Simulation summary

one H atom + pristine 1L-MoS$_{2}$ (1H phase, no substrate), translocation transition state
functional: r2SCAN+rVV10
separation from the middle plane of the host sheet: 1.19 Å
net Bader charge of hydrogen: -0.05 e
m_H within the PAW augmentation sphere: 0.00 μ_B
shortest guest–sheet H–S distance: 1.44 Å
shortest guest–sheet H–Mo distance: 2.02 Å
maximum atomic displacement in the sheet: 0.24 Å

one Cs atom on defect-free freestanding single-layer InSe, at the transition state for crossing the sheet
functional: r2SCAN+rVV10
magnitude of z relative to the sheet midplane: 2.92 Å
net Bader charge of Cs: 0.76 e
Hirshfeld magnetic moment of Cs: 0.06 μ_B
spin moment of the whole cell (N↑ − N↓): 1 μ_B
distance of closest approach between Cs and Se atoms: 3.16 Å
distortion energy of the sheet: 4.81 eV

one C atom on free-standing graphene with a divacancy whose 4 rim atoms are replaced by N and O in turn, at a site where it displaces an atom of the sheet
functional: r2SCAN+rVV10
remark: bonds of the sheet break open
separation from the middle plane of the host sheet: 0.34 Å
lateral separation from the defect centre: 1.96 Å
shortest guest–sheet C–O distance: 1.23 Å
shortest distance from the guest C to the sheet's C: 1.47 Å

one Ta atom on free-standing monolayer 1H-MoSe2 with two neighbouring empty Se columns, where it lands
functional: r2SCAN+rVV10
remark: this method missed its lab check
magnitude of z relative to the sheet midplane: 1.66 Å

single Ca atom on Se-deficient freestanding monolayer 1T-HfSe$_{2}$, with a closest pair of Se atoms removed from the top and bottom surfaces, at the transition state for crossing the sheet
functional: r2SCAN+rVV10
magnitude of z relative to the sheet midplane: 0.00 Å
net Bader charge of Ca: 1.40 e
Hirshfeld magnetic moment of Ca: 0.00 μ_B
spin moment of the whole cell (N↑ − N↓): 0.0 μ_B
distance of closest approach between Ca and Se atoms: 2.74 Å
distance of closest approach between Ca and Hf atoms: 3.30 Å

one Cd atom on defect-free freestanding single-layer GaS, at the transition state for crossing the sheet
functional: r2SCAN+rVV10
magnitude of z relative to the sheet midplane: 0.00 Å
net Bader charge of Cd: 0.36 e
Hirshfeld magnetic moment of Cd: 0.00 μ_B
spin moment of the whole cell (N↑ − N↓): 0.0 μ_B
distance of closest approach between Cd and S atoms: 2.56 Å
distance of closest approach between Cd and Ga atoms: 2.58 Å

single Hf atom on unsupported 1H-phase MoSe$_{2}$ monolayer with a pore left by removing one Mo and its full shell of six Se, at its landing site
functional: r2SCAN+rVV10
remark: this method missed its lab check
magnitude of z relative to the sheet midplane: 0.79 Å

one O atom on free-standing monolayer h-BN with a single B vacancy whose 3 rim atoms are replaced by O, translocation transition state
functional: r2SCAN+rVV10
remark: bonds of the sheet break open; changing places with one of the sheet's atoms may be far easier
separation from the middle plane of the host sheet: 0.18 Å
net Bader charge of oxygen: -1.02 e
m_O within the PAW augmentation sphere: 0.00 μ_B
shortest guest–sheet O–B distance: 1.33 Å
shortest guest–sheet O–N distance: 1.40 Å
maximum atomic displacement in the sheet: 1.57 Å

one Ga atom on a perfect, vacancy-free 1H-WSe$_{2}$ ML sheet (freestanding), at the preferred binding site
functional: r2SCAN+rVV10
magnitude of z relative to the sheet midplane: 3.84 Å
net Bader charge of Ga: 0.40 e
Hirshfeld magnetic moment of Ga: 0.33 μ_B
spin moment of the whole cell (N↑ − N↓): 1 μ_B
distance of closest approach between Ga and Se atoms: 2.76 Å